Simulation summary

Within HSE06 with r2SCAN's spin-orbit shift, the 2D heterostructure PbO/BiTeI is found to have a computed band gap of BiTeI of 1.17 eV and a computed band gap of PbO of 3.56 eV. the 2D heterostructure LaOI/BiBrTe was studied in HSE06 with r2SCAN's spin-orbit shift, where its computed band gap of BiBrTe equals 1.41 eV and its computed band gap of LaOI equals 4.50 eV. Within HSE06 with r2SCAN's spin-orbit shift, Cu2WS4 on BiOBr is found to have a computed band gap of BiOBr of 3.08 eV and a computed band gap of Cu2WS4 of 2.48 eV. the 2D heterostructure GaS/MoTe2 was studied in HSE06 with r2SCAN's spin-orbit shift, where its computed band gap of MoTe2 equals 1.37 eV and its computed band gap of GaS equals 3.30 eV.